Simulation summary

DFT-r2SCAN run on Pt5Ge (No. 12) finished: shear modulus = 53 GPa, modulus of elasticity = 147 GPa
r²SCAN+rVV10 run on pyrochlore Y2Ti2O7 (No. 227) finished: shear modulus = 112 GPa, modulus of elasticity = 286 GPa
DFT-r2SCAN run on TbCu4Al8 (No. 139) finished: shear modulus = 75 GPa, modulus of elasticity = 184 GPa
r²SCAN+rVV10 run on SrInAs (No. 62) finished: shear modulus = 24 GPa, modulus of elasticity = 60 GPa
DFT-r2SCAN run on GaAsO4 (P21/c) finished: shear modulus = 131 GPa, modulus of elasticity = 329 GPa
DFT-PBEsol run on Ho5S7 (C2/m) finished: shear modulus = 43 GPa, modulus of elasticity = 110 GPa
DFT-r2SCAN run on YNiSi2 (No. 63) finished: shear modulus = 73 GPa, modulus of elasticity = 184 GPa
DFT-r2SCAN run on LaPdSn (P-62m) finished: shear modulus = 41 GPa, modulus of elasticity = 107 GPa